crystal; space group; functional; formation energy [eV/atom]
monoclinic NOCl2; P2_1; r2SCAN+D4; -0.07